formula; space group; case; theory; electron affinity (EA) [eV]
MnZnMgF₆; P-31c, No. 163; (10-10) facet, half a plane of Mn₂F₄ termination above MgZnF₄, from the bulk band edges; r2SCAN+U; 2.29
C2H7N4NaO2; Pnma; (010) surface, ending in 2 H over O and H, from the bulk band edges; r2SCAN+rVV10; 0.63